First-principles data

PBE predicts that InW$_3$ (space group Fm$\bar{3}$m, cubic) has a D(E) averaged from about 0.4 eV below to about 0.4 eV above E$_F$ of 0.822 states/eV per atom, a G$_H$ of 50.55 GPa, an isotropic Young's modulus in the Voigt–Reuss–Hill (VRH) scheme of 141.4 GPa, a highest zone-center phonon frequency of the computed cell of 196.9 1/cm, a direction-averaged ω$_p$ of 4.551 eV and a ρ$_{0λ}$ averaged over transport directions of 10.71 10⁻¹⁶ Ω m².

PBEsol predicts that the (100) surface plane of Zr$_3$Ga$_2$ (space group P4/mbm, tetragonal) (7.3 Å thick) has a D(E) averaged from about 0.2 eV below to about 0.2 eV above E$_F$ of 1.416 states/eV per atom.

PBE gives CoMnAs$_2$ (space group Pmn2$_1$, orthorhombic) a formation energy from the elements of -0.23 eV atom⁻¹.

CHGNet 0.3.0 (machine-learned potential) gives CoNiF$_4$ (space group Cmmm, orthorhombic) a bulk elastic modulus of 68 GPa.

PBE predicts that SnGeSi$_4$O$_{12}$ (space group C2, monoclinic) has a mean bond length at the Sn site for 4-fold coordination of 1.945 angstrom and a mean bond length at the Ge site for 4-fold coordination of 1.760 angstrom.

MACE-MPA-0 (machine-learned potential) gives a neutral Y-on-Ga antisite (7-fold site) in LiYGa4 (space group P-6m2) (36-atom cell, from the pure elements) a ΔE$_f$ of 1.50 eV.

PBE gives the (11$\bar{2}$0) surface plane of AuNiPdSn (space group P3m1, trigonal) (4.0 Å thick) (remark: doubtful: it includes the strain energy of another functional's geometry) a surface formation energy of 0.87 J m-2.

r²SCAN predicts that a neutral vacant Hf site ($\mathrm{Va_{Hf}}$) in HfZr$_2$TiSi$_4$ (space group Pm, monoclinic) (32-atom cell, chemical potentials of the pure elements) has a ΔE$_f$ of 3.71 eV.

r²SCAN gives Hf substituting for Nb ($\mathrm{Hf_{Nb}}$) in NbVO$_5$ (space group Cm, monoclinic) (site fraction 1/4) a cell length a of 12.30 angstrom, a b-axis length of 3.736 angstrom, a lattice parameter c of 4.055 angstrom, an average distance from the impurity site to the 6 nearest atoms of 2.060 angstrom and a ΔV$_{atom}$/V$_{atom}$ of 1.534 %.

PBEsol gives a sheet of Mo2SeTe3 (space group Pm) (2 layers) a D(E) averaged from about 0.2 eV below to about 0.2 eV above E$_F$ of 0.337 states/eV per atom.

PBE gives ordered Mg$_{0.5}$Zn$_{0.5}$F$_2$ (space group P$\bar{4}$2$_1$m, tetragonal) (remark: without LO-TO splitting) a highest Γ-point phonon frequency of 492 1/cm.

r²SCAN predicts that cubic SrF$_2$ (space group Fm$\bar{3}$m, cubic) (remark: doubtful: it includes the strain energy of another functional's geometry) has a formation energy from the elements of -4.26 eV atom⁻¹. Experiment gives it a formation enthalpy of -1216.3 kJ/mol, or -4.202 eV/atom (298 K).